Computed values

Within transition-state theory on HSE06-D3(BJ)//r²SCAN+rVV10, the reaction O-H* + Ru(EtCp)(NC4H4) → O-Ru(EtCp)* + pyrrole (Ru(EtCp)(NC4H4) = (ethylcyclopentadienyl)(pyrrolyl)ruthenium) at a full inhibitor layer of acetic acid (bound by AcOH + OH* → C2H3O2* + H2O; 0.7 per nm²) on methylated a-SiO2 (SiOCH model) with 2.8 Si-CH3 and 1.4 OH per nm² (1.45 nm² cell, gas at 10 Pa) (remark: not checked against measurements; no saddle was found; one patch of a glass that a learned potential made; the products lie above the transition state; the slab may have a lower form; with estimated vibrations) is found to have a log10 of the net rate per site in s⁻¹, ignoring competing reactions (150 °C) of -13.3, a log10 of the net rate per site in s⁻¹, ignoring competing reactions (250 °C) of -10.2 and a log10 of the net rate per site in s⁻¹, ignoring competing reactions (350 °C) of -8.0.